{"formula": "the gas-phase reaction Ru(cod)(CO)3 → Ru(cod)(CO)2 + CO", "case": "cod: 1,5-cyclooctadiene", "xc": "r2SCAN-D4//PBE0-D3(BJ)", "remark": "this method missed its lab check", "reaction enthalpy for bond cleavage at 298 K [kJ mol⁻¹]": 149.2}
{"formula": "gas-phase reaction CH2F2 → CH2F + F", "xc": "ωB97M-V//PBE0-D3(BJ)", "reaction enthalpy for bond cleavage at 298 K [kJ mol⁻¹]": 497.1, "Gibbs energy change on reaction at 298 K and 1 bar [kJ mol⁻¹]": 455, "Gibbs energy change on reaction at 500 K and 1 bar [kJ mol⁻¹]": 425, "Gibbs energy change on reaction at 700 K and 1 bar [kJ mol⁻¹]": 394}
{"formula": "gas-phase reaction Ni(CO)3(N2) → Ni(CO)2(N2) + CO", "xc": "r2SCAN-D4//PBE0-D3(BJ)", "remark": "this method missed its lab check", "reaction enthalpy for bond cleavage at 298 K [kJ mol⁻¹]": 129.5}
{"formula": "gas-phase reaction GaF3(SMe2) → GaF3 + Me2S", "xc": "ωB97M-V//PBE0-D3(BJ)", "remark": "this method missed its lab check", "reaction enthalpy for bond cleavage at 298 K [kJ mol⁻¹]": 126.6, "Gibbs energy change on reaction at 298 K and 1 bar [kJ mol⁻¹]": 83, "Gibbs energy change on reaction at 500 K and 1 bar [kJ mol⁻¹]": 52, "Gibbs energy change on reaction at 700 K and 1 bar [kJ mol⁻¹]": 21}
{"formula": "gas-phase reaction PdCl2(tmeda) → PdCl2 + tmeda", "case": "tmeda: tetramethylethylenediamine", "xc": "CCSD(T)//PBE0-D3(BJ)", "remark": "not checked against measurements; spin-orbit coupling is treated only roughly; a large T1 diagnostic", "reaction enthalpy for bond cleavage at 298 K [kJ mol⁻¹]": 359.6}
{"formula": "gas-phase reaction IrCp(C2Me2)(CO) → IrCp(C2Me2) + CO", "case": "C2Me2: 2-butyne", "xc": "CCSD(T)//PBE0-D3(BJ)", "remark": "not checked against measurements", "reaction enthalpy for bond cleavage at 298 K [kJ mol⁻¹]": 102.4}
{"formula": "the gas-phase reaction GeMe3(Me-amd) → GeMe3 + Me-amd", "case": "Me-amd: N,N'-dimethylacetamidinato", "xc": "r2SCAN-D4//PBE0-D3(BJ)", "remark": "not checked against measurements", "reaction enthalpy for bond cleavage at 298 K [kJ mol⁻¹]": 300.1}
{"formula": "gas-phase reaction Zn(OAc)2 → Zn(OAc) + OAc", "xc": "PBE0-D3(BJ)", "remark": "not checked against measurements", "reaction enthalpy for bond cleavage at 298 K [kJ mol⁻¹]": 410.9, "entropy of reaction at 298 K and 1 bar [J/(mol K)]": 189}
{"formula": "gas-phase reaction Si(NMe2)(OH)3 → Si(NMe2)(OH)2 + OH", "xc": "CCSD(T)//PBE0-D3(BJ)", "remark": "not checked against measurements", "reaction enthalpy for bond cleavage at 298 K [kJ mol⁻¹]": 565.9}
{"formula": "gas-phase reaction ZnMe(iPr) → ZnMe + iPr", "xc": "CCSD(T)//PBE0-D3(BJ)", "remark": "the same calculation in ωB97M-V missed its lab check", "reaction enthalpy for bond cleavage at 298 K [kJ mol⁻¹]": 279.7}
{"formula": "gas-phase reaction InH2(OMe) → InH(OMe) + H", "xc": "ωB97M(2)//PBE0-D3(BJ)", "remark": "not checked against measurements", "reaction enthalpy for bond cleavage at 298 K [kJ mol⁻¹]": 293.2}
{"formula": "gas-phase reaction Zr(NH2)(OMe)3 → Zr(OMe)3 + NH2", "xc": "r2SCAN-D4//PBE0-D3(BJ)", "remark": "not checked against measurements", "reaction enthalpy for bond cleavage at 298 K [kJ mol⁻¹]": 385.7}